Simulation summary

When the (11$\bar{2}$0) rhombohedral MgHg$_3$S$_3$Se surface (R3m, no. 160) (film 10.4 angstroms in thickness) is calculated with r²SCAN, the surface energy is 0.30 J/m^2. We ran LDA on the (110) orthorhombic Mg$_2$ZnS$_2$Se surface (Cmc2$_1$, no. 36) (film 12.0 angstroms in thickness) and found that its surface energy is 0.57 J/m^2. When the (100) monoclinic PtPdZn$_4$ surface (C2/m, no. 12) (film 12.2 angstroms in thickness) is calculated with PET-OMat-S (machine-learned potential), the surface energy is 0.81 J/m^2. When the (100) surface of Fe8Sn (I4/mmm) (11.3 Å film) is calculated with HSE (remark: doubtful: it includes the strain energy of another functional's geometry), the surface energy is 0.53 J/m^2. When the (0001) surface of NiCu2 (P-3m1) (12.2 Å film) is calculated with MACE-MPA-0 (machine-learned potential), the surface energy is 1.21 J/m^2. When the (100) surface of Nb8Co (I4/mmm) (9.6 Å film) is calculated with HSE (remark: doubtful: it includes the strain energy of another functional's geometry), the surface energy is 2.20 J/m^2. We ran rev-vdW-DF2 on the (110) cubic Sr$_2$PdAg surface (Fm$\bar{3}$m, no. 225) (film 7.9 angstroms in thickness) (remark: doubtful: it includes the strain energy of another functional's geometry) and found that its surface energy is 0.67 J/m^2. When the (11$\bar{2}$0) rhombohedral Ni$_2$CuAl$_5$ surface (R3m, no. 160) (film 5.6 angstroms in thickness) is calculated with r2SCAN+rVV10, the surface energy is 1.57 J/m^2.